{"compound": "gas-phase protolysis WH2Cp2 + (CH3)2NNH2 → WH(CH3N(CH3)NH)Cp2 + H2", "method": "ωB97X-D3(BJ)", "W-H distance (reacting bond in the first reactant) [Å]": 1.70, "W-H Mayer bond order (reacting bond in the first reactant)": 0.90, "Hirshfeld charge on the W in the first reactant [e]": 0.17, "H-N distance (reacting bond in the second reactant) [Å]": 1.01, "H-N Mayer bond order (reacting bond in the second reactant)": 0.99}
{"compound": "gas-phase formation of WH4(O) and SiH3F from WH3(O)F and SiH4 via ligand exchange", "method": "ωB97X-D3(BJ)", "W-H distance (new bond in the first product) [Å]": 1.78, "W-H Mayer bond order (new bond in the first product)": 0.95, "Hirshfeld charge on the W in the first product [e]": 0.59, "Si-F distance (new bond in the second product) [Å]": 1.61, "Si-F Mayer bond order (new bond in the second product)": 1.06, "Hirshfeld charge on the Si in the second product [e]": 0.43}